Simulation summary

PBEsol predicts that W3ZrGe2 (I4mm) has a ρ_0λ within the basal plane of 26.44 10⁻¹⁶ Ω m², a (ρλ)_c of 42.29 10⁻¹⁶ Ω m² and a polycrystalline Poisson's ratio ν (Hill average) of 0.412.

PBEsol gives Zr3Sc (P4/mmm) (using the YZr3 cell parameters) a ρ_0λ within the basal plane of 11.19 10⁻¹⁶ Ω m² and a (ρλ)_c of 12.86 10⁻¹⁶ Ω m².

AM05 gives Si2CGe (P3m1) (+2.4% (0001) biaxial strain) a ρ_0λ within the basal plane of 19.25 10⁻¹⁶ Ω m², a (ρλ)_c of 66.62 10⁻¹⁶ Ω m², an E_strain of 9.242 meV atom⁻¹ and a mean in-plane stress (negative in compression) of 4.290 GPa.

PBEsol predicts that PdB3 (P-6m2) has a ρ_0λ within the basal plane of 11.78 10⁻¹⁶ Ω m² and a (ρλ)_c of 5.770 10⁻¹⁶ Ω m².

r2SCAN gives ZrTaNb (I4mm) a ρ_0λ within the basal plane of 6.375 10⁻¹⁶ Ω m² and a (ρλ)_c of 11.31 10⁻¹⁶ Ω m².

PBEsol predicts that Mo2YSi2C (P4/mmm) has a ρ_0λ within the basal plane of 14.26 10⁻¹⁶ Ω m², a (ρλ)_c of 14.97 10⁻¹⁶ Ω m², a polycrystalline Poisson's ratio ν (Hill average) of 0.304, a longitudinal wave velocity of the polycrystalline aggregate of 6.923 km s⁻¹, a shear sound speed (polycrystalline) of 3.675 km s⁻¹ and a Debye temperature from elastic constants of 492.9 K.

r2SCAN predicts that HfIn2 (P4/mmm) has a ρ_0λ within the basal plane of 10.69 10⁻¹⁶ Ω m² and a (ρλ)_c of 14.76 10⁻¹⁶ Ω m².

PBEsol gives SnNi2Sb (P-6m2) (+1.2% (0001) biaxial strain) a ρ_0λ within the basal plane of 7.813 10⁻¹⁶ Ω m², a (ρλ)_c of 17.44 10⁻¹⁶ Ω m², an E_strain of 2.903 meV atom⁻¹ and a mean in-plane stress (negative in compression) of 2.531 GPa.

PBEsol predicts that RuHf2 (I4/mmm) (using the Ti2Ru cell parameters) has a ρ_0λ within the basal plane of 6.096 10⁻¹⁶ Ω m² and a (ρλ)_c of 13.96 10⁻¹⁶ Ω m².

r2SCAN predicts that Zr2HfY (P4/mmm) has a ρ_0λ within the basal plane of 7.515 10⁻¹⁶ Ω m² and a (ρλ)_c of 8.431 10⁻¹⁶ Ω m².

PBEsol gives CuAg3 (P-6m2) a ρ_0λ within the basal plane of 7.831 10⁻¹⁶ Ω m², a (ρλ)_c of 8.735 10⁻¹⁶ Ω m², a polycrystalline Poisson's ratio ν (Hill average) of 0.364, a longitudinal wave velocity of the polycrystalline aggregate of 4.103 km s⁻¹, a shear sound speed (polycrystalline) of 1.894 km s⁻¹ and a Debye temperature from elastic constants of 254.8 K.

PBEsol gives TiZr2 (I4/mmm) (remark: doubtful: it relaxed to a cell whose proportions differ from the given one's by over 8%) a ρ_0λ within the basal plane of 6.185 10⁻¹⁶ Ω m² and a (ρλ)_c of 9.621 10⁻¹⁶ Ω m².

PBEsol predicts that Zr2Ag2GaAl (P-6m2) has a ρ_0λ within the basal plane of 29.17 10⁻¹⁶ Ω m², a (ρλ)_c of 4.575 10⁻¹⁶ Ω m², a polycrystalline Poisson's ratio ν (Hill average) of 0.293, a longitudinal wave velocity of the polycrystalline aggregate of 5.048 km s⁻¹, a shear sound speed (polycrystalline) of 2.730 km s⁻¹ and a Debye temperature from elastic constants of 346.4 K.

r2SCAN gives AgPt2B (R3m) a ρ_0λ within the basal plane of 16.30 10⁻¹⁶ Ω m² and a (ρλ)_c of 17.05 10⁻¹⁶ Ω m².

r2SCAN predicts that Ta2Hf (P6/mmm) has a ρ_0λ within the basal plane of 7.958 10⁻¹⁶ Ω m² and a (ρλ)_c of 11.36 10⁻¹⁶ Ω m².

PBEsol gives Sc2TiNbGe2 (P-4m2) a ρ_0λ within the basal plane of 13.26 10⁻¹⁶ Ω m², a (ρλ)_c of 25.13 10⁻¹⁶ Ω m² and a polycrystalline Poisson's ratio ν (Hill average) of 0.322.

BEEF-vdW predicts that CoIrW2 (P4/mmm) has a ρ_0λ within the basal plane of 7.547 10⁻¹⁶ Ω m² and a (ρλ)_c of 11.81 10⁻¹⁶ Ω m².

SOGGA gives Sc2SbTe (R-3m) (using the Sc2SbSe cell parameters) a ρ_0λ within the basal plane of 14.26 10⁻¹⁶ Ω m² and a (ρλ)_c of 14.98 10⁻¹⁶ Ω m².

PBEsol gives TaNiSi (F-43m) (+2% biaxial strain in the (001) plane, other dimensions held) a ρ_0λ within the basal plane of 9.439 10⁻¹⁶ Ω m², a (ρλ)_c of 9.360 10⁻¹⁶ Ω m², an E_strain of 15.78 meV atom⁻¹ and a mean in-plane stress (negative in compression) of 8.175 GPa.

PBEsol predicts that LaPtCu4 (P-6m2) has a ρ_0λ within the basal plane of 20.36 10⁻¹⁶ Ω m², a (ρλ)_c of 9.784 10⁻¹⁶ Ω m², a polycrystalline Poisson's ratio ν (Hill average) of 0.353, a longitudinal wave velocity of the polycrystalline aggregate of 4.295 km s⁻¹, a shear sound speed (polycrystalline) of 2.049 km s⁻¹ and a Debye temperature from elastic constants of 273.4 K.

r2SCAN gives NbTaTi (I4mm) a ρ_0λ within the basal plane of 4.476 10⁻¹⁶ Ω m² and a (ρλ)_c of 6.686 10⁻¹⁶ Ω m².

r2SCAN gives B2 ruthenium aluminide (Pm-3m) ([001] axis strained uniaxially by -2.4%) a ρ_0λ within the basal plane of 5.718 10⁻¹⁶ Ω m², a (ρλ)_c of 5.195 10⁻¹⁶ Ω m², an E_strain of 6.322 meV atom⁻¹ and a uniaxial tensile stress (negative in compression) of -6.479 GPa.

r2SCAN gives VTiN (P3m1) a ρ_0λ within the basal plane of 27.92 10⁻¹⁶ Ω m² and a (ρλ)_c of 21.75 10⁻¹⁶ Ω m².

PBEsol gives Al2Zn2Sr (P4/mmm) a ρ_0λ within the basal plane of 12.27 10⁻¹⁶ Ω m², a (ρλ)_c of 17.58 10⁻¹⁶ Ω m², a polycrystalline Poisson's ratio ν (Hill average) of 0.204, a longitudinal wave velocity of the polycrystalline aggregate of 5.238 km s⁻¹, a shear sound speed (polycrystalline) of 3.195 km s⁻¹ and a Debye temperature from elastic constants of 387.3 K.